Computed values

3C-SiC (F-43m), Fe_Si, 3C polytype, charge +1, spin 1/2, about D2d symmetry, nucleus: Si with 4 C at 1.88 to 1.89 Å, 4.36 Å from the atom with the most spin, mean of 2 alike by DD-PBE0 on HSE06 geometries (remark: the ground state is unsure; may be spin-contaminated; the isotropic part lacks core polarization) → isotropic part of the ²⁹Si hyperfine tensor -0.87 MHz, silicon-29 dipolar hyperfine coupling constant (A∥ − A_iso)/2 -0.25 MHz
Si, Na_i-Zn_Si pair, charge 0, spin 1/2, about Cs symmetry, nucleus: Si with 4 Si at 2.35 to 2.36 Å, 6.05 Å from the atom with the most spin, mean of 2 alike by PBEsol on HSE06 geometries (remark: probably depends on the cell's size; the isotropic part lacks core polarization) → isotropic part of the ²⁹Si hyperfine tensor -5.50 MHz, silicon-29 dipolar hyperfine coupling constant (A∥ − A_iso)/2 -3.28 MHz